Computed values

thermal Mo(C₆H₆)₂–(CH₃)₃CNH₂ ALD cycle for Mo₂N on the Mo/N-terminated (001) face of β-Mo₂N, doses: 10 Pa for 2 s then 100 Pa for 10 s, with 5 s purges by a mean-field microkinetic model on optB88-vdW//rev-vdW-DF2 (worse than guessing on published processes) (remark: this model missed its lab check; the model lacks some of a nitride's states, so a lack of growth may be false; the model has no sink for the precursor's carbon, so any that stays limits growth; no growth of Mo2N, with solid C favoured; that may be false, as this functional puts deposition too far uphill; the lack of growth may be false, as a ligand can't leave in the model) => net number of Mo atoms deposited per unit area per cycle at 200 °C 0.00 atoms/nm², net number of N atoms deposited per unit area per cycle at 200 °C 0.00 atoms/nm²
thermal atomic layer deposition of MoSi₂ from MoF₆ followed by SiH₃CH₃ on the Mo/Si-terminated (110) surface of tetragonal MoSi₂, doses: 10 Pa for 2 s then 100 Pa for 10 s, with 5 s purges by a mean-field microkinetic model on rev-vdW-DF2 (worse than guessing on published processes) (remark: this model missed its lab check; saturation is unsure, as dense layers rebuild the surface; no growth of MoSi2, with solid C favoured; that may be false, as this functional puts deposition too far uphill; the outcome rests on a by-product's vapour pressure, which is very unsure) => net number of Mo atoms deposited per unit area per cycle at 100 °C 0.00 atoms/nm², net number of Si atoms deposited per unit area per cycle at 100 °C -0.078 atoms/nm²
MoOCl₄/SiH₄ thermal ALD of Mo₅Si₃ (MoOCl₄ dosed first) on Si-terminated Mo₅Si₃(110), doses: 10 Pa for 2 s then 100 Pa for 10 s, with 5 s purges by a mean-field microkinetic model on rev-vdW-DF2 (worse than guessing on published processes) (remark: this model missed its lab check; saturation is unsure, as dense layers rebuild the surface; no growth of Mo5Si3, with solid SiO2 favoured; that may be false, as this functional puts deposition too far uphill) => net number of Mo atoms deposited per unit area per cycle at 100 °C 0.00 atoms/nm², net number of Si atoms deposited per unit area per cycle at 100 °C 0.00 atoms/nm², net number of Mo atoms deposited per unit area per cycle at 200 °C 0.00 atoms/nm², net number of Si atoms deposited per unit area per cycle at 200 °C 0.00 atoms/nm², net number of Mo atoms deposited per unit area per cycle at 300 °C 0.00 atoms/nm², net number of Si atoms deposited per unit area per cycle at 300 °C 0.00 atoms/nm²